[HSE06] gallium nitride, Li_Ga–Mg_Ga center, charge state -1, S = 1, approximately Cs symmetry: summed spin population Σρ(Ga) = -0.03 electrons, summed spin population Σρ(Li) = 0.07 electrons, summed spin population Σρ(Mg) = 0.01 electrons, summed spin population Σρ(N) = 1.96 electrons
[DD-PBE0 on HSE06 geometries] gallium phosphide, Ti_Ga defect, S = 1 center with charge -1, pseudo-Td symmetry: summed spin population Σρ(Ga) = 0.22 electrons, summed spin population Σρ(P) = 0.25 electrons, summed spin population Σρ(Ti) = 1.53 electrons